When ScPO4 (Cmcm) (no spin) is calculated with r2SCAN, the E_f is -3.10 eV per atom. When BiCs3 (Fm-3m) is calculated with HSE06, the computed bandgap is 0.96 eV. In the lab, it shows a band gap of 0.55 eV (β).